First-principles data

With hybrid DFT (HSE06), we obtain for Sr on Hf's site next to interstitial Cu in monoclinic HfO2 [P21/c] (in its lowest form at each charge) (remark: not checked against measurements) a hydrostatic strain-induced shift in formation energy for charge state q = +1 at ΔV/V = -1.5%, with E_F at the valence band maximum of 384 meV, a hydrostatic strain-induced shift in formation energy for charge state q = +1 at ΔV/V = +1.5%, with E_F at the valence band maximum of -396 meV, a change in defect formation energy at -2% biaxial strain in the (001) plane for charge state +1, with the Fermi level at the VBM of 758 meV, a change in defect formation energy at +2% biaxial strain in the (001) plane for charge state +1, with the Fermi level at the VBM of -798 meV, a formation energy relative to the unstrained crystal at -1% strain under [100] uniaxial stress, charge +1, Fermi energy at the valence band edge of 188 meV and a formation energy relative to the unstrained crystal at +1% strain under [100] uniaxial stress, charge +1, Fermi energy at the valence band edge of -197 meV.
Calculations on the reaction Hf(OiPr)* + 3 F* → Hf vacancy + HfF3(OiPr)(g) at a top Hf atom (originally bonded to 6 F; already out on the surface, 6.3 Å from its lattice site) on fluorinated m-HfO2(-111), F areal density 18.3 × 10¹⁴ cm⁻² (in a rebuilt form of the surface, 1.31 nm² cell) with rev-vdW-DF2//r²SCAN+rVV10 (remark: not checked against measurements; a state may be metastable; the surface has many rebuilt forms, and lower ones may exist; the surface is metastable, as it has a lower form) yield a ΔE_des of the etch product of 1.96 eV.
Calculations on substitutional Sb on the As site at the As-core 90° Shockley partial in gallium arsenide [F-43m] (Burgers vector 1/6⟨112⟩, line along ⟨110⟩, glide plane (111), core structure: glide set, with the double-period reconstruction, one defect per 16.0 Å of line) with HSE06 on r²SCAN geometries (remark: the same calculation in r2SCAN missed its lab check in Si) yield a binding energy to the dislocation in charge state 0 (positive = attractive) of 0.35 eV.
Calculations on Sn5 supported on 4H-SiC(0001) with one H bonded to every surface Si atom (unreacted with the surface) with rev-vdW-DF2 (remark: the same calculation in r2SCAN+rVV10 missed its lab check; the flat form may be barely stable, or a saddle) yield an E_upright/heaped − E_flat of -0.96 eV.